1. NaBiS2 in R-3m, (11-20) surface, 6.0 Å film: LDA electron affinity 4.28 eV
2. monoclinic Hf2ZrS4Se2 in C2/m, isolated sheet, N = 2 layers: vdW-DF-cx ionization potential 5.99 eV
3. tetragonal GeSi3 in P-4m2, neutral oxygen interstitial defect, supercell of 32 atoms, under germanium-rich conditions: PBE (remark: doubtful: it includes the strain energy of another functional's geometry) formation energy -2.36 eV
4. SnSi4C5 in R3m, neutral C vacancy (site 4 of 5), 40-atom cell, from the pure elements: vdW-DF2 (remark: doubtful: it includes the strain energy of another functional's geometry) formation energy 3.21 eV
5. tetragonal Ba2Te3 in I41md, (1 1 0) surface plane, 7.0 Å thick: optB88-vdW theoretical band gap 0.73 eV
6. monoclinic Sc3Ga2N5 in C2/m, (0 0 1) surface plane, 9.8 Å thick: PBEsol surface energy 1.90 J/m²
7. MgZn2O3 in Cmc21, (100) surface, 14.6 Å film: PBEsol mean distance to the nearest neighbour 1.941 Å, distance between the film's outermost nuclei 12.97 Å, shortest distance between two atoms 1.862 Å
8. In, (0001)-oriented film, approximately 14 Å thick: LDA density of states within about 0.2 eV of the Fermi level 0.498 states/eV per atom